Calculated properties

Crystal & Symmetry & Case & Theory & γ$_{surf}$ [J/m²] \\
\hline
(101)-oriented Zn$_3$Pt$_2$Rh surface & P4/mmm & d$_{slab}$ = 11.4 Å & DFT (r2SCAN) & 1.97 \\